Calculated properties

interstitial C atom close to the interface between SiO2 and 4H-SiC(1-100), 1.0 Å deep in a-SiO2 from interface 2, coordination 1 C + 3 Si (q = +2), 1 C + 2 Si (q = -2)
functional: HSE06
remark: one site in one model; includes a wider rearrangement of the stack; the defect moves or rebonds away from this site; not converged with the cell's size; this method missed its lab check
effective correlation energy U for defect charge q = 0: 3.96 eV

(K, Ta) co-doped Ruddlesden-Popper Sr5Ti4O13 (2 K on Sr sites and 2 Ta on Ti sites per 2 formula units), lowest-energy ordering found, stress-free, space group C2, RP reference cell with a ≤ b
functional: PBEsol
remark: not checked against measurements; the cell is polar, so this may be a frozen ferroelectric's response; includes local shifts around the defects
ionic polarisation (point-charge model, formal valences): 3.4 μC cm⁻²

bare Ir(111), C atom (bonded to 3 H and N; one of 4 alike) of intact adsorbed Zr(NEtMe)4, coverage 0.63 per nm²
functional: PBEsol ΔSCF on r²SCAN+rVV10 geometries
remark: not checked against measurements
core-level C 1s binding-energy shift (relative to C bonded to 3 H and N in gaseous Zr(NEtMe)4, a mean over 4 such atoms, after adding the adsorbate-free surface's work function): -0.59 eV

a-In–Ga–Zn–O with cation ratio In:Ga:Zn = 1:3:2, In atom (neighbours O at 2.12, 2.14, 2.20, 2.20, 2.21 and 2.25 Å; nearest metal In at 3.19 Å; 5.07 Å from the defect) at an O vacancy with one H 4.2 Å away (charge 0; as H on metal; the missing O was bonded to 2 In and 1 Ga; the metals nearest to the vacant site are Ga at 1.9 Å, Zn at 1.9 Å, Zn at 2.3 Å, In at 3.1 Å and Ga at 3.8 Å)
functional: LAK on r²SCAN geometries
remark: a learned potential made the glass; this form is never the stable one in HSE06
integrated s spin density within the atom's PAW sphere: 0.003 electrons
atomic p spin population (PAW sphere): 0.002 electrons
d spin density integrated over the atom's PAW sphere: 0.001 electrons